DFT results

HSE06 hybrid DFT run on Lu₄Sn₃GeO₁₄ (#166) (remark: doubtful: it includes the strain energy of another functional's geometry) finished: energy of mixing from Lu2Sn2O7 and Lu2Ge2O7 in the Fd-3m structure = 2.114 meV/atom
HSE03 run on Lu₂SnGeO₇ (#74) (remark: doubtful: it includes the strain energy of another functional's geometry) finished: energy of mixing from Lu2Sn2O7 and Lu2Ge2O7 in the Fd-3m structure = 3.511 meV/atom